* amorphous SiO2 with 4.1 OH groups/nm², C atom (in a molecule with no bond to the surface; bonded to 2 H, N and C; one of 4 alike) of intact adsorbed Zr(NEtMe)4, coverage 0.69 per nm²: r²SCAN ΔSCF on r²SCAN+rVV10 geometries (remark: its lab check passed, but had no case like this; one small patch, and a learned potential made the glass; the surface is metastable, as it has a lower form; at best metastable, as a reacted form is lower) core-level C 1s binding energy (from the vacuum level of the adsorbate-free surface, calibrated to one measured line) 290.92 eV
* InGaZnO4 with an amorphous structure, In atom (neighbours O at 2.14, 2.16, 2.24, 2.27, 2.32 and 2.35 Å; nearest metal Zn at 3.15 Å; 3.85 Å from the defect) at an O vacancy (charge +1; the missing O was bonded to 1 In and 3 Ga; nearest metals Ga at 2.0 Å, Ga at 2.3 Å, Ga at 2.4 Å, In at 2.5 Å and Ga at 3.7 Å): LAK on r²SCAN geometries (remark: not checked against measurements; a learned potential made the glass; it may ionize in a larger cell; the isotropic part lacks core polarization; this form is never the stable one in HSE06) isotropic ¹¹⁵In hyperfine coupling 66.6 MHz, principal ¹¹⁵In hyperfine value (smallest in size) 65.9 MHz, principal ¹¹⁵In hyperfine value (middle in size) 66.5 MHz, principal ¹¹⁵In hyperfine value (largest in size) 67.2 MHz
* a Si dangling bond (backed by one Ge, one O and one Si) near the interface of HfO2/SiO2 on Si0.75Ge0.25(001) strained to Si, 0.6 Å into the Si0.75Ge0.25 from interface 1, the upper (001) face of Si0.75Ge0.25 against SiO2, total charge 0, reaction: Si-H + NH3 → Si-NH2 + H2: RPBE + transition-state theory with a kT/h prefactor (remark: one path at one site in one model; an end point may not be fully relaxed; the products have a lower arrangement; not checked against measurements) log10 of the zero-point-corrected reverse rate per second (at 125 °C) 0.7, log10 of the zero-point-corrected reverse rate per second (at 400 °C) 5.9
* InP in No. 216, cleavage along the (110) plane, cut between atomic planes 2.09 Å apart, with In and P outermost on both sides: r2SCAN traction (at a rigid opening of 1.05 Å) 12.2 GPa, traction (at a rigid opening of 1.4 Å) 8.79 GPa, traction (at a rigid opening of 1.9 Å) 4.72 GPa, traction (at a rigid opening of 2.6 Å) 1.75 GPa, traction (at a rigid opening of 3.6 Å) 0.38 GPa
* interstitial oxygen in amorphous gallium zinc oxide (Ga:Zn = 1:2), at a site where it rests at charge 0 as a peroxide ion, with O bonded to Zn at 1.92 Å, Zn at 2.08 Å, and O bonded to Ga at 1.88 Å, Zn at 2.03 Å: r2SCAN (remark: a learned potential made the glass; not checked against measurements, and a related check on crystals missed; a single hole may be bound too weakly; one site in one model; includes a lasting rearrangement of the glass) effective correlation energy U 0.16 eV
* the reaction CHCHC* → CHC* + CH* on Si-terminated PtSi(011) (axes b < a < c): rev-vdW-DF2 C-C distance in the transition state (breaking bond) 2.19 Å, magnitude of the transition state's imaginary frequency (rigid slab) 516 cm-1, net Bader charge on the adsorbate in the transition state -1.63 e, zero-point correction to the forward barrier -0.12 eV
* near-interface N dangling bond back-bonded to two Si and one Ga for Si3N4 on polar Al0.25Ga0.75N faces, 1.1 Å into the amorphous Si3N4 from interface 1, the metal face, (0001), of Al0.25Ga0.75N against Si3N4, total charge 0, reaction: N• + H2 → N-H + H: r²SCAN+rVV10 (remark: one path at one site in one model; the released atom ends up bonded, not free; not checked against measurements) reaction energy (final less initial state) -1.70 eV
* beta-Ga2O3 in No. 12, point defect Ta_i, with the pure elements as reservoirs: HSE06 (remark: a lower state may be missing; a hybrid suits this metal reservoir poorly; not checked against measurements) formation energy with Fermi level at valence band top (charge +3) -6.34 eV
* neutral Ge atom interacting with a neutral Sr atom in vacuum, lowest electronic state found, relative to the separate atoms: scalar-relativistic MP2 (remark: not checked against measurements) interaction energy (0.4 Å apart) 3688.7 eV, interaction energy (0.45 Å apart) 2628.3 eV, interaction energy (0.5 Å apart) 1933.9 eV, interaction energy (0.6 Å apart) 1083.6 eV, interaction energy (0.7 Å apart) 602.8 eV, interaction energy (0.8 Å apart) 358.6 eV
* CH3N(CH2)CHCHN(CH2)CH2 adsorbed on Ni-terminated δ-Ni2Si(100) (axes b < a < c): RPBE//rev-vdW-DF2 (remark: the same calculation in rev-vdW-DF2 missed its lab check) formation energy (against CH4(g), NH3(g) and H2(g)) 9.00 eV
* the reaction Ir(EtCp)(chd)* → Ir(cyclo[CH2CHCHCHCHCH])(EtCp)* + H* on Ir(111), chd: 1,3-cyclohexadiene: harmonic transition-state theory on optB88-vdW//rev-vdW-DF2 (remark: the same calculation in rev-vdW-DF2 missed its lab check on barriers) log10 of the forward rate constant in s⁻¹ (200 °C) 8.7, log10 of the forward rate constant in s⁻¹ (300 °C) 9.6, log10 of the forward rate constant in s⁻¹ (400 °C) 10.2, log10 of the backward rate constant in s⁻¹ (300 °C, per site at unit coverages) -12.5, log10 of the reaction probability per collision from the gas (300 °C) 0.0
* amorphous In-Ga-Zn oxide (In:Ga:Zn = 5:1:6), Ga atom (neighbours O at 1.78, 1.84, 1.84 and 1.90 Å; nearest metal Zn at 2.82 Å; 3.33 Å from the defect) at interstitial H (charge 0; as H on metal; nearest metals Zn at 1.7 Å, Zn at 1.7 Å, In at 3.0 Å, Ga at 3.3 Å and Zn at 3.7 Å): HSE06 on r²SCAN geometries (remark: a learned potential made the glass; the structure isn't a minimum in HSE06; this form is never the stable one in HSE06) net s spin on the atom (in its PAW sphere) -0.001 electrons, net p spin on the atom (in its PAW sphere) -0.002 electrons, net d spin on the atom (in its PAW sphere) 0.002 electrons
* an isolated pair of neutral C and N atoms, lowest electronic state found, relative to the separate atoms: scalar-relativistic MP2 (remark: not checked against measurements) interaction energy (0.6 Å apart) 67.76 eV, interaction energy (0.7 Å apart) 30.32 eV, interaction energy (0.8 Å apart) 9.950 eV, interaction energy (0.9 Å apart) -0.559 eV, interaction energy (1 Å apart) -5.504 eV
* ZnF_ads → Zn_ads + F_ads on the (110) surface of molybdenum: harmonic transition-state theory on rev-vdW-DF2 (remark: this method missed its lab check on barriers; the saddle is mainly another motion than the bond's breaking) log10 of the forward rate constant in s⁻¹ (200 °C) 12.0, log10 of the forward rate constant in s⁻¹ (300 °C) 12.1, log10 of the forward rate constant in s⁻¹ (400 °C) 12.2, log10 of the backward rate constant in s⁻¹ (300 °C, per site at unit coverages) 9.5
* gaseous Ni(OMe), name: methoxonickel: r²SCAN-D4//ωB97X-D3(BJ) (remark: not checked against measurements) vertical ionization energy 7.82 eV, adiabatic ionization energy 7.70 eV, vertical electron affinity 1.13 eV
* O2(ad) → 2 O(ad) on Ru(0001) (EtCp precoverage: 1.9 nm⁻²), 1.59 nm² cell: r²SCAN+rVV10//rev-vdW-DF2 (remark: the same calculation in rev-vdW-DF2 missed its lab check on clean surfaces' barriers; any barrier to entering the layer is left out; no saddle, as the path falls straight to the products) energy of the proposed path's top relative to the gas-phase reactant -2.52 eV
* In2O3(111) (bixbyite phase, fluorinated, 3.4 μ-F/nm²) + 3.4 adsorbed HF/nm², 1.78 nm² cell: r²SCAN+rVV10 (remark: a rebuilt layer, which a real surface needn't reach) shift of the vacuum level from the unmodified surface (against the potential deep in the slab) 0.18 eV
* individual V atom on a free-standing 1H-MoS2 membrane with a single-atom Mo vacancy: RPBE on r²SCAN+rVV10 geometries (remark: the same calculation in r2SCAN+rVV10 missed its lab check) binding energy (at its deepest site, against the free atom, positive if bound) 11.50 eV, energy relative to the free atom (at the transition state for passing through) -5.66 eV, energy relative to an adatom on the pristine sheet (at its deepest site) -9.48 eV, energy relative to an adatom on the pristine sheet (at the transition state for passing through) -3.65 eV
* monoclinic (P21/c) Hf0.5Zr0.5O2 with Nb on 12.5% of cation sites and N on 6.25% of anion sites, stress-free, one quasi-random Hf14Zr14Nb4O60N4 cell: HSE06 (remark: not checked against measurements) computed band gap (counting any defect levels) 4.13 eV
* bare RuAl(110) surface, surface Ru atom (bonded to 6 Al and 4 Ru, and to Si of the adsorbate; 0.1 Å below the adsorbate-free surface's top heavy atom) beside intact adsorbed SiF4, coverage 1.00 per nm²: r²SCAN ΔSCF on r²SCAN+rVV10 geometries (remark: its lab check passed, but had no case like this; partly dissociated, with a bond stretched by over 18%; its calibration, in a metal, may not carry over; at best metastable, as a reacted form is lower) core-level Ru 3d5/2 binding energy (from the Fermi level, calibrated to one measured line) 278.76 eV
* amorphous AlOF, ligand transfer F* + BCl3 → Cl* + BFCl2, which hands Cl to a top Al atom (originally bonded to 4 F and 2 O), 1.39 nm² cell: RPBE//r²SCAN+rVV10 (remark: not checked against measurements; one site of one small amorphous model; the starting site has a lower form) adsorption energy before reaction (negative if bound) 0.70 eV, reaction energy (from the separated reactants to the separated products) -0.11 eV, reaction energy (from the separated reactants to the adsorbed products, before desorption) 0.03 eV, desorption energy of the gaseous product -0.13 eV
* gas-phase reaction WF6(NH2Me) → WF6 + MeNH2: PBE0-D3(BJ) W-N distance to the leaving ligand in the reactant 2.284 Å, total Wiberg-Mayer bond order to the leaving ligand 0.45, relaxed force constant of the bond that breaks 124 N/m, Bader charge on the leaving ligand in the reactant 0.24 e, electronic dissociation energy to unrelaxed fragments 179 kJ/mol
* neutral Sr atom interacting with a neutral Cd atom in vacuum, lowest electronic state found, classical scattering by the repulsive part of the potential, by centre-of-mass energy: scalar-relativistic ωB97M-V (remark: not checked against measurements) momentum-transfer cross section (at 100 eV) 5.07 Å², momentum-transfer cross section (at 300 eV) 3.16 Å², momentum-transfer cross section (at 1000 eV) 1.79 Å², momentum-transfer cross section (at 3000 eV) 0.940 Å²
* 1,2,4-triazole adsorbed on amorphous Si3N4 with 4.3 NH2 and 4.3 NH per nm², coverage 0.86 per nm², intact: r²SCAN+rVV10 (remark: one small patch, and a learned potential made the glass; the surface is metastable, as it has a lower form) net Bader charge on the adsorbate -0.04 e, vacuum level shift on adsorption 0.39 eV